First-principles data

a Ga₂Sc₃Zn(011̄1) slab (P3̄m1) was studied in DFT-r2SCAN, where its E_surf equals 1.46 J/m^2. PdPr₅Sb₂ (Pnma) was studied in r2SCAN+rVV10 (remark: 4f moments left out; the magnetic order is undecided), where its magnetic moment equals 0.09 μB/atom. Rb2Pt(IO3)6 (R-3) was studied in DFT-HSE06, where its theoretical bandgap equals 4.06 eV. The (11-23) surface of Hf2NiAl3 (R-3m) (no spin) was studied in DFT-r2SCAN, where its electron work function equals 4.09 eV. Within DFT-r2SCAN, Mg₂TlZr (P4/mmm) (remark: the magnetic order is undecided) is found to have a highest magnetic moment on any atom of 0.36 μ_B, a Js of 0.00 T, an absolute spin polarisation at the Fermi level of 0.00 % and an energy by which FM order is favored over the best competing order of -2 meV per magnetic atom. SrAgBi (P63/mmc) was studied in r2SCAN+rVV10, where its formation energy equals -0.71 eV per atom. a Cu₃La₄Pd(210) slab (Pm) was studied in DFT-r2SCAN, where its E_surf equals 0.89 J/m^2. Within r2SCAN+U, antipovite (Cu₅O₁₀P₂) is found to have a highest magnetic moment on any atom of 0.70 μ_B, a Js of 0.00 T and an energy by which FM order is favored over the best competing order of -15.8 meV per magnetic atom. Within DFT-r2SCAN, BaO₅Tm₂Zn (Pnma) is found to have a clamped-ion permittivity ε∞ computed with the r2SCAN functional of 4.17. Ge₁₃OSb₁₃Te₃₂ (P1) (non-spin-polarized) was studied in r2SCAN+rVV10, where its density equals 6.07 g/cm^3, its E_coh equals 2.97 eV per atom and its electronic density of states at the Fermi level N(EF) equals 0.246 per eV per atom. The (11-20) surface of LiBiGe3Te5 (R3m) was studied in DFT-r2SCAN, where its E_surf equals 0.35 J/m^2. AgNbPd₆ (Cmmm) was studied in DFT-r2SCAN, where its mean atomic volume equals 15.4 Å3/atom.